Calculated properties

IrCoCu2Al4 (Cmm2), neutral Ir vacancy, 32-atom cell by PW91 (remark: doubtful: the average over energy may be far from the value at the Fermi level itself, and can even change the other way) -> density of states within about 0.4 eV of the Fermi level 0.201 states/eV per atom
RuCoAl2 (Fm-3m) by rev-vdW-DF2 -> density of states within about 0.4 eV of the Fermi level 0.635 states/eV per atom
Mn2IrGe (F-43m), Sb substituting for Ge, 12.5% Sb by r²SCAN -> density of states within about 0.4 eV of the Fermi level 0.826 states/eV per atom, spin polarisation near the Fermi level -39.64 %, net spin moment of the cell 55.4 μB, largest spin moment on one atom 3.405 μB
La2Ni4Si3Ge (Amm2) by LAK -> density of states within about 0.4 eV of the Fermi level 0.677 states/eV per atom
hcp Zn (P63/mmc), Ni substituting for Zn, 1 in 36 by r²SCAN -> density of states within about 0.4 eV of the Fermi level 0.192 states/eV per atom
gamma-Ta5Si3 by r²SCAN -> density of states within about 0.4 eV of the Fermi level 0.573 states/eV per atom
ordered NbS0.5Se1.5 (P3m1), neutral Nb vacancy defect (v_Nb) (next to 3 S and 3 Se), 24-atom cell by PBE+D3(BJ) (remark: doubtful) -> density of states within about 0.4 eV of the Fermi level 0.614 states/eV per atom
TaW2N3 (R32), neutral Ta vacancy, 24-atom cell by r2SCAN+rVV10 -> density of states within about 0.4 eV of the Fermi level 0.305 states/eV per atom
ordered Sn0.2Ge0.2Si0.6 (R3m) by LDA -> density of states within about 0.4 eV of the Fermi level 0.054 states/eV per atom
NbWAl10 (P312), Ta substituting for Nb (Ta_Nb), 1 in 4 by PBE (remark: doubtful) -> density of states within about 0.4 eV of the Fermi level 0.288 states/eV per atom
NbWS3Se (P3m1), neutral H interstitial (H_i), 24-atom cell by LDA -> density of states within about 0.4 eV of the Fermi level 0.284 states/eV per atom
RuRhAgAl (F-43m), Fe substituting for Ru (Fe_Ru), 1 in 8 by PBE -> density of states within about 0.4 eV of the Fermi level 1.079 states/eV per atom, spin polarisation near the Fermi level -9.02 %, net spin moment of the cell 4.019 μB, largest spin moment on one atom 2.885 μB
IrPt (P4/mmm) by r²SCAN -> density of states within about 0.4 eV of the Fermi level 1.231 states/eV per atom, Drude plasma energy (mean over directions) 8.819 eV, Drude plasma energy (in the basal plane) 8.597 eV, Drude plasma energy (along c) 9.247 eV, resistivity times mean free path, ρλ (mean over directions) 3.960 10⁻¹⁶ Ω m², resistivity times mean free path, ρλ (in the basal plane) 4.209 10⁻¹⁶ Ω m²
ordered W0.75Mo0.25Ge0.25Si1.75 (Pm) by rev-vdW-DF2 -> density of states within about 0.4 eV of the Fermi level 0.139 states/eV per atom
PtCoO2 delafossite by r2SCAN+rVV10 -> density of states within about 0.4 eV of the Fermi level 0.171 states/eV per atom
NbRuB (P-62m), S substituting for B (S_B) (9-fold site), 16.7% S by r²SCAN -> density of states within about 0.4 eV of the Fermi level 0.516 states/eV per atom
WGe2 (I4/mmm) by MS2 -> density of states within about 0.4 eV of the Fermi level 0.255 states/eV per atom
ordered W0.5Mo0.5Se0.25Te1.75 (Pm), Bi substituting for Te (Bi_Te) (site 5 of 7), 1 in 14 by r2SCAN+D3(BJ) -> density of states within about 0.4 eV of the Fermi level 0.315 states/eV per atom
MnFePtNi5 (P4/mmm), Li substituting for Ni (Li_Ni) (next to 4 Mn and 8 Ni), 10% Li by PBEsol -> density of states within about 0.4 eV of the Fermi level 0.845 states/eV per atom, spin polarisation near the Fermi level -18.28 %, net spin moment of the cell 18.25 μB, largest spin moment on one atom 3.321 μB
Ge3Si2C (Cm), neutral Ge vacancy defect (v_Ge) (site 2 of 6), 36-atom cell by PBE -> density of states within about 0.4 eV of the Fermi level 0.151 states/eV per atom
Ag (Fm-3m), Co substituting for Ag, 1 in 27 by PBE (remark: doubtful) -> density of states within about 0.4 eV of the Fermi level 0.367 states/eV per atom
Rb3Bi (P63/mmc) by PBE+D3(BJ) -> density of states within about 0.4 eV of the Fermi level 0.144 states/eV per atom
TiCuAl4 (I-4m2), Pd substituting for Cu (Pd_Cu), 1 in 4 by revPBE -> density of states within about 0.4 eV of the Fermi level 0.420 states/eV per atom
PdCo3Si8 (Cmmm), neutral Si vacancy defect (v_Si) (next to 4 Co and 6 Si), 24-atom cell by LDA -> density of states within about 0.4 eV of the Fermi level 0.376 states/eV per atom
Si2CGe (R3m), neutral C-on-Ge antisite (C_Ge) (site 1 of 2), 32-atom cell by PBE -> density of states within about 0.4 eV of the Fermi level 0.194 states/eV per atom
HfTaNb2C4 (Cmmm) by PBE -> density of states within about 0.4 eV of the Fermi level 0.325 states/eV per atom
AgSe (F-43m), neutral Se vacancy defect (v_Se), 32-atom cell by PBE+D3(BJ) -> density of states within about 0.4 eV of the Fermi level 0.787 states/eV per atom
LiRuSn4 (I4/mcm) by PBE -> density of states within about 0.4 eV of the Fermi level 0.359 states/eV per atom
hexagonal NiTe, Co substituting for Ni (Co_Ni), under +0.5% of biaxial strain in the (0001) plane, 1 in 16 by r²SCAN -> density of states within about 0.4 eV of the Fermi level 0.625 states/eV per atom
TiTaSi4 (C2), Al substituting for Si (Al_Si) (site 1 of 4), 1 in 20 by PBEsol -> density of states within about 0.4 eV of the Fermi level 0.370 states/eV per atom
FeNi (Pm-3m) by WC -> density of states within about 0.4 eV of the Fermi level 1.463 states/eV per atom, spin polarisation near the Fermi level -79.08 %, largest spin moment on one atom 2.833 μB [experimental value: Fe0.5Ni0.5 (alloy, Fm-3m): ordered moment = 2.54 μB (single crystal, for Fe, 300 K, disordered, neutron scattering)]
Sn3SiC4 (P3m1) by SCAN -> density of states within about 0.4 eV of the Fermi level 0.200 states/eV per atom